compound; symmetry; theory; result
AuCdSb; F-43m; r2SCAN; "D_calc 9.94 g/cm^3; decomposition energy ΔEd (compound minus competing phases) 8 meV/atom; cohesive energy (E_coh) 2.48 eV/atom; density of states at the Fermi level 0.24 per eV per atom"
Bi6UO12; R-3; r2SCAN; "D_calc 8.96 g/cm^3; decomposition energy ΔEd (compound minus competing phases) -13 meV/atom; cohesive energy (E_coh) 4.55 eV/atom"
Si4O7F2; P1; r2SCAN+rVV10; "D_calc 2.34 g/cm^3; cohesive energy (E_coh) 6.26 eV/atom"
Ca2Ga2Sb; R-3m; r2SCAN; net magnetization 0.00 μ_B/atom
NbMnCo2; Fm-3m; r2SCAN; volume per atom 13.3 Å³/atom
ErOAt; P4/nmm; r2SCAN+rVV10; ΔEf -2.95 eV/atom
HgPSe2S; P-1; rev-vdW-DF2; volume per atom 25.2 Å³/atom
MnGa2Se4; I-4; r2SCAN+rVV10; "largest principal effective mass of holes 1.85 mₑ; splitting between the top two valence bands at the VBM 0.26 eV; minimum CB to CB+1 separation ΔE_min around the CBM 0.06 eV; smallest energy separation to the next band among states near the valence band maximum 0.04 eV"
SiTeSe; I212121; r2SCAN+rVV10; ΔEf -0.28 eV/atom
LiCaAlH6; P312; r2SCAN; volume per atom 10.3 Å³/atom
LiSrAs; P-6m2; r2SCAN; net magnetization 0.00 μ_B/atom
HfTaSe4; P2/m; optB86b-vdW; "D_calc 8.08 g/cm^3; decomposition energy ΔEd (compound minus competing phases) 34 meV/atom; density of states at the Fermi level 0.34 per eV per atom"